DFT results

According to PBEsol+D3(BJ)-ATM, tetragonal CsRbTe (P4/nmm, no. 129) (biaxial ε∥ = -3%, (001) plane) has an energy relative to the unstrained cell of 5.806 meV/atom and a mean in-plane stress, positive in tension of -0.624 GPa.
At the SevenNet-0+D3(BJ) (machine-learned potential) level, Ba2CdTeO6 (R-3) (+1.2% biaxial strain in the (0001) plane) shows an energy relative to the unstrained cell of 2.316 meV/atom and a mean in-plane stress, positive in tension of 2.064 GPa.
According to DFT (r2SCAN), rhombohedral Mg2Ga3AlO8 (R3m, no. 160) (biaxial ε∥ = -2.25%, (0001) plane) has an energy relative to the unstrained cell of 13.65 meV/atom and a mean in-plane stress, positive in tension of -9.969 GPa.
At the rigid-ion Morse (force field) level, tetragonal Mg6ZnO7 (I4/mmm, no. 139) (+2.4% biaxial strain in (110), no Poisson relaxation) shows an energy relative to the unstrained cell of 12.42 meV/atom and a mean in-plane stress, positive in tension of 8.125 GPa.
According to r2SCAN+D3(BJ), orthorhombic ordered Zn0.5Cd0.5At2 (P222_1, no. 17) (sheared by +5.4% between the [010] and [001] axes) has an energy relative to the unstrained cell of 4.116 meV/atom and a shear stress of 0.586 GPa.
According to WC, wurtzite BeTe (+1.5% biaxial strain in (11-20), no Poisson relaxation) has an energy relative to the unstrained cell of 4.117 meV/atom and a mean in-plane stress, positive in tension of 2.139 GPa.
According to DFT (PBEsol), cubic TaIrSi (F-43m, no. 216) (under uniaxial strain of -3% in the [111] direction) has an energy relative to the unstrained cell of 14.60 meV/atom and a uniaxial stress, positive in tension of -8.959 GPa.
At the SevenNet-0 (machine-learned potential) level, trigonal In3Al2GaSb6 (P31m, no. 157) (biaxial ε∥ = +1.5%, (0001) plane) shows an energy relative to the unstrained cell of 2.871 meV/atom and a mean in-plane stress, positive in tension of 0.934 GPa.